Calculated properties

Formula	Space group	System	Theory	Result
Co4Ni12Si31	No. 160	spin polarization neglected	DFT (r2SCAN)	computed E_g 0.00 eV
(20-1) V5Se8 surface	No. 12	-	DFT (r2SCAN)	r2SCAN E_ads(N2, molecular) -0.91 eV